Simulation summary

Compound  Case  Functional  Remark  Height above the adsorbate-free surface's top heavy atom [Å]
Mo(110) with half a monolayer of O adsorbed at three-fold hollows in a (2×1) pattern  Hf atom (in C9H17HfN2; bonded to 2 N and 5 C, and to 2 O of the surface) of reacted HfCp(NMe2)3 (split into C9H17HfN2 (on Mo and O) and C2H6N (on Mo)), θ = 0.89 nm⁻²  r2SCAN+rVV10  other products may be lower  1.8
dried amorphous SiO₂ substrate with exposed, strained silicon sites and 1.4 × 10¹⁴ free OH groups per cm²  O atom (bonded to C and Hf, and to Si of the surface; O-C 1.43 Å, O-Hf 2.09 Å, O-surface Si 1.85 Å) of intact adsorbed Hf(OMe)4, θ = 0.69 nm⁻²  r2SCAN+rVV10  one small patch, and a learned potential made the glass; the surface is metastable, as it has a lower form; at best metastable, as a reacted form is lower  0.8
clean α-Al₂O₃(0001)  Cl atom (bonded to Zr, and to Al of the surface; Cl-Zr 2.58 Å, Cl-surface Al 2.29 Å) of intact adsorbed ZrCl4, θ = 0.73 nm⁻²  r2SCAN+rVV10  -  2.6
clean NiSi(010) surface (indexed in Pnma with b as the shortest axis)  O atom (bonded to C, and to Si of the surface; O-C 1.26 Å, O-surface Si 1.81 Å) of intact adsorbed Mo(CO)6, θ = 0.89 nm⁻²  r2SCAN+rVV10  the thin slab distorts; the surface is metastable, as it has a lower form; at best metastable, as a reacted form is lower; a bond of the surface opens  1.5
clean (1̄11) face of HfO₂ in the monoclinic phase  F atom (in C5HF6O2; bonded to C; F-C 1.34 Å; one of 3 alike) of reacted hexafluoroacetylacetone (enol) (split into C5HF6O2 (on Hf) and H (on O)), θ = 0.76 nm⁻²  r2SCAN+rVV10  other products may be lower  2.5
clean C54-TiSi₂(001) slab  F atom (bonded to C; F-C 1.35 Å; one of 2 alike) of intact adsorbed hexafluorobutadiene, θ = 0.64 nm⁻²  r2SCAN+rVV10  the thin slab distorts; the surface is metastable, as it has a lower form; at best metastable, as a reacted form is lower  2.9